- zinc-blende GaSb (F-43m), Ga on Sb's site, in its lowest form at each charge: HSE06 (remark: the spin is unsure; not checked against measurements) formation energy change ΔE$_{form}$ of the defect in charge state 0 for a +1.5% hydrostatic change in cell volume -4 meV, formation enthalpy change of the defect in charge state 0 with uniaxial loading along [110] to +1% strain, preferred orientation -20 meV